First-principles data

Task: estimate the r²SCAN+SOC result for Ba3Sr3Sb2N2 in P63/mmc (remark: The undoped crystal's own electrons and holes change the coefficient by 10 μV/K or more up to 10¹⁸ per cm³ at 900 K, and the second set's often at heavier doping and lower temperature too. Those values hang on the gap, and on giving electrons and holes the same relaxation time. r2SCAN usually makes a gap too narrow. HSE06 gives these bands a gap of 1.25 eV).
Answer: Seebeck tensor component Saa at 600 K without doping -25 μV K⁻¹

Task: estimate the r²SCAN result for WMgSr2O6 in #87 (at 300 K).
Answer: percentage contribution of four-phonon processes to the scattering of heat-carrying phonons 16 and coherence contribution to lattice thermal conductivity in percent 25

Q: What does r²SCAN give for Zn9Pt2Ba in #141?
A: The electric field gradient (EFG) Vzz at platinum nuclei is 17.1 ×10²¹ V/m² and the ηQ(Pt) is 0.29.

Q: What does HSE give for the random-alloy phase of CdxZn1−xSnAs2 (x = 0.5) in #122?
A: The calculated E_gap is 0.49 eV.